Computed values

formula, system, method, remark, "removal energy (at the easiest site found, with any ligands taken from the surface) [eV]"
initially clean amorphous InGaZnO4 with 3.4 O atoms per nm² each replaced by 2 Cl, "removal of one surface atom as GaCl3(g), 1.16 nm² cell", HSE06//r2SCAN+rVV10, "not checked against measurements; a rebuilt layer, which a real surface needn't reach; an upper bound; one patch of a glass that a learned potential made", 2.36